* NV defect (q = −1) in (+1, +1, 0)%-strained diamond with a single Si in a side position (0.56% of C as C-13, 10% of Si as Si-29): r2SCAN broken-symmetry total energies zero-spin state above the triplet 0.16 eV
* NV⁻ center in 3C-SiC with C at a side site under (+0.1, +2, −1.9)% strain: r2SCAN energies of spin-polarised determinants zero-spin state above the triplet 0.057 eV